Be (P63/mmc, no. 194), under [10-10] uniaxial tensile stress
functional: DFT (PBEsol)
remark: not checked against measurements
nominal tensile strain at the stress maximum: 20 %

VAl3 (I4/mmm), D022 structure, in tension along [100], other stresses relaxed
functional: DFT (PBEsol)
remark: not checked against measurements; in r2SCAN an instability sets in before the peak
nominal tensile strain at the stress maximum: 13.8 %

TiO2 (P42/mnm, no. 136), rutile-type, pulled along [110] with all other stress components at zero
functional: DFT (r2SCAN)
remark: not checked against measurements; in r2SCAN an instability sets in before the peak
nominal tensile strain at the stress maximum: 13.8 %

Mo5Si3 (I4/mcm, no. 140), W5Si3-type, uniaxial tension along [110], other stress components relaxed
functional: DFT (r2SCAN)
remark: not checked against measurements; in r2SCAN an instability sets in before the peak
nominal tensile strain at the stress maximum: 17.5 %

SnS2 (P-3m1), 1T polytype, in tension along [0001], other stresses relaxed
functional: rev-vdW-DF2
remark: not checked against measurements
nominal tensile strain at the stress maximum: 12.5 %

KTaO3 (Pm-3m, no. 221), cubic perovskite, ideal tensile test along [111], cell free to relax under zero stress in the other components
functional: DFT (PBEsol)
remark: not checked against measurements; in r2SCAN an instability sets in before the peak
nominal tensile strain at the stress maximum: 47.5 %

NbN (Fm-3m, no. 225), under [221] uniaxial tensile stress
functional: RPBE
remark: not checked against measurements; in r2SCAN the structure is unstable, or nearly so, even before it's strained; the functionals may not fail in the same way; earlier instabilities weren't tested
nominal tensile strain at the stress maximum: 8.8 %

ZrN (Fm-3m, no. 225), under [211] uniaxial tensile stress
functional: DFT (PBEsol)
remark: not checked against measurements
nominal tensile strain at the stress maximum: 17.5 %

PtAl2 (Fm-3m, no. 225), CaF2-type, under uniaxial tensile stress along [210]
functional: DFT (PBEsol)
remark: not checked against measurements; in r2SCAN an instability sets in before the peak
nominal tensile strain at the stress maximum: 32.5 %

InP (F-43m, no. 216), periodically ordered alloy containing 1 B_In per 8 In lattice sites, neutral In7BP8 supercell, space group F-43m, uniaxial tension along [111], all other stress components relaxed
functional: RPBE
remark: not checked against measurements; the structure may change to another form before the highest stress; earlier instabilities weren't tested
nominal tensile strain at the stress maximum: 19.7 %
ideal tensile strength change (σ_alloy − σ_host)/σ_host: -16.1 %

AuSn (P63/mmc, no. 194), NiAs-type, uniaxial tension along [0001], other stress components relaxed
functional: DFT (r2SCAN)
remark: not checked against measurements
nominal tensile strain at the stress maximum: 6.6 %

RhAl (Pm-3m, no. 221), under [110] uniaxial tensile stress
functional: DFT (PBEsol)
remark: not checked against measurements; in r2SCAN an instability sets in before the peak
nominal tensile strain at the stress maximum: 25 %